Computed values

formula & case & theory & remark & result \\
\hline
bare Cu(111) & ordered monolayer of the carboxylic acid C13H26O2 (R-COOH → RCOO* + ½ H2, R = dodecyl), 3.64 molecules per nm², 1 per cell & r²SCAN+rVV10 on rev-vdW-DF2 geometries & this kind of calculation missed its lab check; such changes were mostly too negative & ΔWF upon coating -0.99 eV \\
α-quartz SiO2(0001) with 9.7 geminal silanols per nm² & ordered monolayer of the silanetriol C12H28O3Si (O-H* + R-Si(OH)3 → O-Si(OH)2R* + H2O, R = dodecyl), 3.25 molecules per nm², 2 per cell & rev-vdW-DF2 & this kind of calculation missed its lab check; such changes were mostly too negative; the silanes aren't cross-linked & ΔΦ (vacuum level shift, no band bending) 0.32 eV \\
Ru(0001) (clean surface) & ordered monolayer of the amine C6H7N (R-NH2 → RNH2*, R = phenyl), 3.17 molecules per nm², 1 per cell & optB88-vdW on rev-vdW-DF2 geometries & this kind of calculation missed its lab check; such changes were mostly too negative; noisy by about 0.05 eV & ΔWF upon coating -2.05 eV \\
bare TiN(100) & ordered monolayer of the thiol C6H6S (R-SH → RS* + ½ H2, R = phenyl), 3.74 molecules per nm², 1 per cell & BEEF-vdW on rev-vdW-DF2 geometries & this kind of calculation missed its lab check; such changes were mostly too negative & ΔWF upon coating 1.00 eV \\
Si(111), with one H on each top Si atom & ordered monolayer of the alkyne C20H38 (Si-H* + R-C≡CH → Si-CH=CHR*, R = octadecyl), 3.13 molecules per nm², 2 per cell & BEEF-vdW on rev-vdW-DF2 geometries & this kind of calculation missed its lab check; such changes were mostly too negative & ΔΦ (vacuum level shift, no band bending) -0.86 eV \\
clean α-Al2O3(0001) surface & ordered monolayer of the thiol C2H6S (R-SH → RS* + H*, R = ethyl, H* on a surface anion), 2.56 molecules per nm², 1 per cell & rev-vdW-DF2 & this kind of calculation missed its lab check; such changes were mostly too negative & ΔΦ (vacuum level shift, no band bending) 1.26 eV \\
Co(0001) (clean surface) & ordered monolayer of the phosphonic acid C8H19O3P (R-PO(OH)2 → RPO3* + H2, R = octyl), 4.76 molecules per nm², 1 per cell & r²SCAN+rVV10 on rev-vdW-DF2 geometries & this kind of calculation missed its lab check; such changes were mostly too negative & ΔWF upon coating -1.89 eV \\
bare Ag(111) & ordered monolayer of the carboxylic acid C5H10O2 (R-COOH → RCOO* + ½ H2, R = butyl), 5.56 molecules per nm², 2 per cell & BEEF-vdW on rev-vdW-DF2 geometries & this kind of calculation missed its lab check; such changes were mostly too negative & ΔWF upon coating -0.06 eV \\